According to r2SCAN, Ti4N3 (No. 12) has a volume-normalised absorption cross-section of a small spherical particle in water over 400–700 nm of 18 μm²/μm³ and a volume-normalised absorption cross-section of a small spherical particle in water over 700–1350 nm of 5.1 μm²/μm³.
At the r2SCAN level, Fe4NiPt (Pmmm) shows a volume-normalised absorption cross-section of a small spherical particle in water over 400–700 nm of 15 μm²/μm³ and a volume-normalised absorption cross-section of a small spherical particle in water over 700–1350 nm of 5.3 μm²/μm³.